Calculated properties

Pd3In2As in Cmc21; BEEF-vdW; calculated E$_{g}$: 0.00 eV
CoPS (110) in P2$_{1}$/c, no. 14, 11.3 Å film; HSE06; calculated E$_{g}$: 0.38 eV [experimental value: bulk CoPS (pyrite-type derivative, tetragonal): band gap = 0.4 eV (298 K)]
BaSn$_{2}$O$_{3}$ (barium tin oxide) in Imma, no. 74; HSE12; calculated E$_{g}$: 1.47 eV
LaPt4CuGa2 in R-3m; HSE06; calculated E$_{g}$: 0.00 eV
LiSbF$_{6}$ (10$\bar{1}$0) in R$\bar{3}$, no. 148, 4.5 Å film; MGGAC; calculated E$_{g}$: 1.36 eV
perovskite InCrO$_{3}$ (100), 5.4 Å film; r2SCAN (remark: not the ground state); calculated E$_{g}$: 0.40 eV
Sr4CdInSnSi in Cm; HSE06; calculated E$_{g}$: 0.00 eV
Hf2CSn in R3m, (11-20) surface, 4.9 Å film; HSEsol; calculated E$_{g}$: 0.00 eV
Pd8SnAs2 in P-1, (100) surface, 8.9 Å film; HSE06; calculated E$_{g}$: 0.00 eV
BaSrCrO$_{4}$ (barium strontium chromium oxide) in P2$_{1}$/m, no. 11, (010) surface, 11.5 Å film; HISS; calculated E$_{g}$: 4.10 eV
La3Pt2NiZnSn2 in Amm2, (010) surface, 12.9 Å film; HSEsol; calculated E$_{g}$: 0.00 eV
Hf$_{2}$As (hafnium arsenide) in P$\bar{6}$2m, no. 189; HSE12; calculated E$_{g}$: 0.00 eV
intermetallic LaScGa$_{2}$ (110) in Fm$\bar{3}$m, no. 225, 5.0 Å film; HISS; calculated E$_{g}$: 0.00 eV
intermetallic YbPdZn in Pnma, no. 62; HSE06; calculated E$_{g}$: 0.00 eV
intermetallic Sr$_{2}$MgBi$_{2}$ (110) in Cmc2$_{1}$, no. 36, 18.8 Å film; r2SCAN+D3(BJ)-ATM; calculated E$_{g}$: 0.75 eV
MgAg2GeSe4 in I-4, (100) surface, 11.9 Å film; PBEsol; calculated E$_{g}$: 1.01 eV
intermetallic CrAl$_{12}$ (001) in Im$\bar{3}$, no. 204, 11.2 Å film; PBEsol; calculated E$_{g}$: 0.00 eV
Y2ScN3 in P-3m1; HSE06; calculated E$_{g}$: 0.98 eV
intermetallic WPt$_{3}$Ni (010) in C2/c, no. 15, 13.7 Å film; HSE06; calculated E$_{g}$: 0.00 eV
CsHgBrI$_{2}$ in P2$_{1}$/m, no. 11; SCAN; calculated E$_{g}$: 2.31 eV
Pb3Sn2Se4Te in R3m; HISS; calculated E$_{g}$: 0.58 eV
Al$_{4}$CO$_{4}$ in Cmc2$_{1}$, no. 36; r2SCAN0; calculated E$_{g}$: 6.17 eV
GdCoSi$_{3}$ (gadolinium cobalt silicide) in I4mm, no. 107; HSE06; calculated E$_{g}$: 0.00 eV
intermetallic Sc$_{3}$RuAl$_{3}$Sn$_{2}$ (10$\bar{1}$0) in P$\bar{6}$2m, no. 189, 18.0 Å film; r2SCAN+rVV10; calculated E$_{g}$: 0.00 eV